Computed values

bare Ru(10-10) surface, reaction MoCl5 → MoCl4* + Cl*, cell footprint 0.92 nm² by r2SCAN+rVV10 (remark: not checked against measurements; r2SCAN+rVV10's magnetism here may be an artefact) → energy of the adsorbed products relative to the separated reactants -8.13 eV
bare Mo(110), reaction MoF6 → MoF4* + F* + F* at a full inhibitor layer of butylphosphonic acid (bound by BuPO3H2 → PC4H10O3* + ½ H2; 5.9 per nm²), 1.54 nm² cell by optB88-vdW//r2SCAN+rVV10 (remark: not checked against measurements; includes a rearrangement of the surface; the inhibitors move aside, over an unknown barrier) → energy of the adsorbed products relative to the separated reactants 1.79 eV
(0001)-oriented wurtzite ZnO with a hydroxyl-terminated surface carrying 5.6 bridged OH groups/nm², reaction MoO2Cl2 → MoO2Cl* + Cl* at a full inhibitor layer of aniline (bound by aniline + OH* → C6H6N* + H2O; 4.9 per nm²), cell footprint 1.44 nm² by rev-vdW-DF2//r2SCAN+rVV10 (remark: not checked against measurements; a surface atom is drawn up, over an unknown barrier; the polar slab has an unscreened field) → energy of the adsorbed products relative to the separated reactants 0.68 eV
hydroxylated monoclinic ZrO2(-111), with 4.5 bridging OH per nm², carrying the product of O-H* + Mo(MeCp)(CO)2(NO) → O-Mo(CO)2(NO)* + MeCpH, reaction Mo(CO)2(NO)* + H2 → Mo(CO)(NO)(H2)* + CO (with further changes of bonds, with the co-reactant's H-H bond parted), cell footprint 1.33 nm² by optB88-vdW//r2SCAN+rVV10 (remark: not checked against measurements; other bonds change too; the reference surface relaxed to a lower form) → reaction energy to the fully separated products, referenced to the separated reactants 1.18 eV, energy required to desorb the gaseous product 0.25 eV
a-Al2O3 (F coverage: 7.2 nm⁻²), reaction F* + Hf(MeCp)2Me(OMe) → Me* + Hf(MeCp)2F(OMe) (Hf(MeCp)2Me(OMe) = methoxo(methyl)bis(methylcyclopentadienyl)hafnium), cell footprint 2.22 nm² by ωB97M-V//r2SCAN+rVV10 (remark: not checked against measurements; one patch of a glass that a learned potential made; other bonds change too; the slab has a lower form) → reaction energy to the fully separated products, referenced to the separated reactants -0.02 eV, energy required to desorb the gaseous product 1.29 eV
a-SiO2 (4.1 OH/nm²), reaction O-H* + Ir(MeCp)(chd) → O-Ir(MeCp)(chd·H)* (Ir(MeCp)(chd) = (1,3-cyclohexadiene)(methylcyclopentadienyl)iridium), cell footprint 1.45 nm² by ωB97M-V//r2SCAN+rVV10 (remark: not checked against measurements; one patch of a glass that a learned potential made; the slab has a lower form) → energy of the adsorbed products relative to the separated reactants -1.02 eV
(0001)-oriented β-Si3N4 surface functionalized with chlorine at 6.0 atoms/nm² and NH at 6.0 groups/nm², reaction N-H* + HfCl4 → N-HfCl3* + HCl, cell footprint 1.50 nm² by HSE06-D3(BJ)//r2SCAN+rVV10 (remark: not checked against measurements) → energy of the adsorbed products relative to the separated reactants 1.47 eV, reaction energy to the fully separated products, referenced to the separated reactants 1.65 eV, energy required to desorb the gaseous product 0.18 eV
amorphous WO3, OH coverage 4.1 nm⁻² (native WOx model), reaction MoCl5 → MoCl4* + Cl* at a full inhibitor layer of trimethoxy(propyl)silane (bound by Si(nPr)(OMe)3 + H* → SiC5H13O2* + CH4O; 2.0 per nm²), cell footprint 1.46 nm² by optB88-vdW//r2SCAN+rVV10 (remark: not checked against measurements; one patch of a glass that a learned potential made) → energy of the adsorbed products relative to the separated reactants -0.58 eV
bare Cu(111) surface, reaction C3H7O* → C3H7* + O* at a full inhibitor layer of isopropanol (bound by iPrOH → C3H7O* + ½ H2; 3.4 per nm²), cell footprint 1.48 nm² by rev-vdW-DF2//r2SCAN+rVV10 (remark: r2SCAN+rVV10 missed its lab check on layers' densities and losses; the products may lie far above their lowest places) → E_rxn, adsorbed final state 1.41 eV
bare W(110), reaction [C6H6N]* + WF6 → F* + [C6H6N]WF5* at a full inhibitor layer of aniline (bound by aniline → C6H6N* + ½ H2; 2.7 per nm²), 1.48 nm² cell by optB88-vdW//r2SCAN+rVV10 (remark: not checked against measurements) → energy of the adsorbed products relative to the separated reactants -0.93 eV
wurtzite CoO(0001) with 5.7 bridging OH per nm² (a model of cobalt's native oxide), reaction O-H* + Mo(PhEt)2 → O-Mo(PhEt)(PhEt·H)* (Mo(PhEt)2 = bis(ethylbenzene)molybdenum), 1.40 nm² cell by r2SCAN+rVV10 (remark: not checked against measurements) → energy of the adsorbed products relative to the separated reactants -0.12 eV
pristine cubic TaN(100), distorted, reaction [C6H5N]H* + MoO2Cl2 → [C6H5N]MoO2Cl* + HCl at a full inhibitor layer of aniline (bound by aniline → C6H6N* + ½ H2; 3.9 per nm²), cell footprint 1.54 nm² by rev-vdW-DF2//r2SCAN+rVV10 (remark: not checked against measurements; its electronic state is in doubt; the ideal slab's distortion is peculiar to this cell) → energy of the adsorbed products relative to the separated reactants -0.28 eV, reaction energy to the fully separated products, referenced to the separated reactants -0.15 eV
Mo native oxide, modeled as a-MoO3 with 4.1 OH/nm², reaction Hf(MeCp)2Me2 → HfC13H17* + CH3* (Hf(MeCp)2Me2 = dimethylbis(methylcyclopentadienyl)hafnium), cell footprint 1.46 nm² by HSE06-D3(BJ)//r2SCAN+rVV10 (remark: not checked against measurements; its electronic state is in doubt; one patch of a glass that a learned potential made; the path was followed in a higher electronic state; the product isn't quite the equation's) → energy of the adsorbed products relative to the separated reactants -2.99 eV
hydroxylated m-HfO2(-111) (2.3 terminal OH/nm², 2.3 bridging OH/nm²), reaction O-H* + HfCl4 → O-HfCl3* + HCl at a full inhibitor layer of (dimethylamino)trimethylsilane (bound by SiMe3(NMe2) + H* → SiC3H9* + C2H7N; 3.1 per nm²), cell footprint 1.31 nm² by optB88-vdW//r2SCAN+rVV10 (remark: not checked against measurements; other bonds change too) → reaction energy to the fully separated products, referenced to the separated reactants 0.56 eV
disordered RuO2 on Ru(0001) with an OH density of 3.8 nm⁻² (ruthenium native-oxide model), reaction hexyne → C6H10* (in which the surface's O-H bond parts; hexyne = 3-hexyne), cell footprint 1.57 nm² by r2SCAN+rVV10 (remark: not checked against measurements; one patch of a glass that a learned potential made) → energy of the adsorbed products relative to the separated reactants -3.33 eV
Si0.5Ge0.5(100)-(2×1):H (1 H per dimer atom), reaction Si-H* + GeCl4 → Si-Cl* + GeHCl3, cell footprint 1.22 nm² by r2SCAN+rVV10 (remark: not checked against measurements; one random arrangement of the alloy) → energy of the adsorbed products relative to the separated reactants -0.69 eV, reaction energy to the fully separated products, referenced to the separated reactants -0.40 eV, energy required to desorb the gaseous product 0.29 eV
amorphous Ta2O5 with 4.7 OH per nm², carrying the product of Ru(PhEt)(Et-chd) → RuC8H12* + C8H10* (and then C8H10 leaves to the gas), reaction Ru(Et-chd)* + H2 → RuH(Et-chd·H)*, 1.27 nm² cell by rev-vdW-DF2//r2SCAN+rVV10 (remark: not checked against measurements; one patch of a glass that a learned potential made; the path runs on past a lower product; the precursor's own reaction is doubtful; the slab has a lower form) → energy of the adsorbed products relative to the separated reactants 0.56 eV
TiN(111), with a full layer of O in the places of the next N, and H on one O in three, carrying the product of O-H* + Ru(dmbd)(CO)3 → O-Ru(CO)3(dmbd·H)*, reaction Ru(CO)3(dmbd·H)* + H2 → Ru(CO)2(dmbd·H)(H2)* + CO, cell footprint 0.93 nm² by rev-vdW-DF2//r2SCAN+rVV10 (remark: not checked against measurements; a structure isn't fully relaxed) → energy of the adsorbed products relative to the separated reactants 0.37 eV, energy required to desorb the gaseous product 0.30 eV
hydroxylated hexagonal La2O3(0001), with 10.0 OH per nm², reaction [C6H6N]* + MoO2Cl2 → Cl* + [C6H6N]MoO2Cl at a full inhibitor layer of aniline (bound by aniline + OH* → C6H6N* + H2O; 3.3 per nm²), 1.20 nm² cell by optB88-vdW//r2SCAN+rVV10 (remark: not checked against measurements; other bonds change too; the slab has a lower form; the surface has many forms, and lower ones may exist) → energy of the adsorbed products relative to the separated reactants -1.71 eV
AlN(0001), with NH2 on three in four of the top Al atoms and NH3 on the rest, carrying the product of N-H* + RuCp2 → N-Ru(C5H5)* + CpH, reaction Ru(C5H5)* + H2 → RuH* + CpH, cell footprint 1.00 nm² by rev-vdW-DF2//r2SCAN+rVV10 (remark: not checked against measurements; the polar slab has an unscreened field; the reference surface relaxed to a lower form) → energy of the adsorbed products relative to the separated reactants 1.04 eV